gaseous Nb(NtBu)Br3⁻, doublet, anion of: tribromo(tert-butylimido)niobium
functional: ωB97X-D3(BJ)
Nb-N internuclear distance: 1.742 Å
distance between the central Nb atom and a coordinating Br atom: 2.546 Å
min ∠Br-Nb-Br: 96 degrees
largest bromine–niobium–bromine bond angle: 116 degrees
minimum bond angle θ(Br–Nb–N): 105 degrees
max. bond angle Br-Nb-N: 115 degrees

Si(110):Cl, reaction H2(g) + Cl* → H* + HCl(g) (exchange with a surface group; the two bonds swap partners) at a surface Si atom, 1.25 nm² supercell
functional: HSE06-D3(BJ)//r2SCAN+rVV10
remark: not checked against measurements; a higher saddle may lie on the way; includes the strain of a crowded layer
energy barrier measured from the adsorbed state: 1.96 eV
E_TS − E(separated reactants): 1.91 eV
reverse barrier height with respect to the products in their adsorbed state: 1.83 eV

the aqueous cleavage of the Si-N bond of Si(OH)2-NH in the ring Si(OH)2NH(SiH2NH)2 (a cluster model of silicon nitride) by HF2⁻, 3 further explicit waters, etchant at 1 mol/L, an alternative to the lowest path found, associative path
functional: r2SCAN-D4/SMD//B3LYP-D4
remark: this method missed its lab check; ωB97M-V's Si-N barriers are far below those from measured etch rates
effective activation Gibbs energy at 25 °C (maximum rise above the lowest preceding minimum, reactants included): 54.6 kJ/mol

3C-carborundum, W substituting for Si, defects of charge +2 at 1 × 10²⁰ cm⁻³, no scattering by free electrons or holes
functional: HSE06 (partly with r2SCAN force constants) + T-matrix and Boltzmann transport
remark: the same calculation in r2SCAN missed its lab check on dopants that give free carriers; the defect's scattering is probably a little low; from a small supercell, whose images affect the defect strongly
lattice thermal conductivity at 300 K with defect scattering from force-constant changes only: 360 W m⁻¹ K⁻¹

InGaZnO4 in the amorphous state, O atom (neighbours Ga at 1.87 Å (which has 4 O), Ga at 1.87 Å (4 O), In at 2.13 Å (4 O); 2.81 Å from the defect) at an O vacancy holding one H (charge +1; as H on metal; the missing O was bonded to 3 In and 1 Ga; nearest metals In at 2.2 Å, Ga at 2.3 Å, In at 2.3 Å, In at 2.7 Å and Ga at 3.6 Å)
functional: LAK ΔSCF on r2SCAN geometries
remark: not checked against measurements; a learned potential made the glass; without the cell's charged background, about 0.2 eV higher per unit of positive charge
O 1s core-level binding energy shift relative to the O average in the defect-free film: 0.43 eV

Hf0.75Zr0.25O2, polar orthorhombic Pca21 structure, O sublattice 3.12% vacant with no charge compensation, unstressed, disorder represented by a single Hf24Zr8O62 quasirandom cell
functional: r2SCAN+rVV10
density: 9.394 g/cm³
effective frequency of the polar phonons: 314 cm⁻¹

α-aluminum(III) oxide, Be interstitial defect, at the global minimum of its migration energy profile
functional: HSE06
remark: not checked against measurements
relaxation volume ΔV_rel of the +2 charge state, Fermi energy at the valence band edge: 4.8 Å3
relaxation volume of the defect with charge +2, electron chemical potential at the CBM: 21.2 Å3

gaseous Si2Me6, name: hexamethyldisilane
functional: ωB97X-D3(BJ)
zero point energy (ZPE): 6.084 eV

CoCl/CoSi2(111) (Si-terminated, Si precoverage 16.1 nm⁻²), supercell area of 1.12 nm²
functional: rev-vdW-DF2
Bader charge on the adsorbate (net): -1.00 e
ΔΦ_ads: 0.02 eV
harmonic ν_max of the adsorbate: 326 cm⁻¹

GaAs (F-43m), in shear on (110) along [1-10], other stresses relaxed
functional: RPBE
remark: not checked against measurements; another distortion may set in much earlier
engineering shear strain γ_m corresponding to the stress maximum: 35 %

reaction Mo(N(CH3)2)3(NH)* → Mo(N(CH3)2)3* + NH* on Mo/N-terminated β-Mo2N(001)
functional: rev-vdW-DF2
remark: this method missed its lab check
barrier height from the adsorbed reactant to the transition state: 1.15 eV

β-Ga2O3 (C2/m), Mg on Ga's site, charge 0, spin 1/2, on the Ga site with 6 O at a mean 2.00 Å, about C1 symmetry, nucleus: Ga with 4 O at 1.81 to 1.92 Å, 1.92 Å from the atom with the most spin
functional: HSE06
remark: the isotropic part lacks core polarization
⁶⁹Ga A-tensor eigenvalue of least magnitude: -71.7 MHz
⁶⁹Ga A-tensor eigenvalue of intermediate magnitude: -76.4 MHz
principal value of A(⁶⁹Ga) with the greatest magnitude: -79.6 MHz

clean (100) surface of copper with adsorbed chlorotrimethylsilane, not dissociated, surface concentration 0.99E14 cm-2
functional: r2SCAN+rVV10
minimum Cl-Cu distance between adsorbate Cl and surface Cu: 2.55 Å
largest-magnitude change in Si-Cl bond length on adsorption (signed): 0.043 Å

gaseous CrBr, name: chromium monobromide
functional: r2SCAN-D4//ωB97X-D3(BJ)
remark: not checked against measurements; an electronic state is unsure
vertical ionisation energy (VIE): 8.31 eV
adiabatic ionisation energy: 8.26 eV

aqueous cleavage of the B-O bond of [B(OH)3-OSiH3]⁻ (a cluster model of borosilicate glass) by H3PO4, 1 M etchant, +3 explicit H2O, dissociative route
functional: r2SCAN-D4/SMD//B3LYP-D4
remark: this method missed its lab check
effective activation Gibbs energy at 25 °C (maximum rise above the lowest preceding minimum, reactants included): 39.1 kJ/mol
per-bond log10 TST rate (rate in s⁻¹) for 1 M etchant at T = 25 °C: 5.9

transformation of NH2OH plus Si(NH2)4 into NH3 plus Si(NH2)3(ONH2) under aqueous conditions, in pure water, 1 M undissociated molecules, continuum solvation only
functional: r2SCAN-D4/SMD//B3LYP-D4
remark: checked against only a few measurements
Gibbs free energy change for the reaction at 25 °C: -40.8 kJ/mol